Computed values

At the harmonic transition-state theory on optB88-vdW//rev-vdW-DF2 level, COOH_ad → CO2_ad + H_ad on RhSi(011) (MnP-type, Si-terminated, axes b < a < c) (remark: the same calculation in rev-vdW-DF2 missed its lab check on barriers) shows a log10 of the forward rate constant in s⁻¹ at 200 °C of 6.6, a log10 of the forward rate constant in s⁻¹ at 300 °C of 7.7, a log10 of the forward rate constant in s⁻¹ at 400 °C of 8.5 and a 300 °C reverse rate constant per site at unit coverages, log10(k/s⁻¹) of 3.8.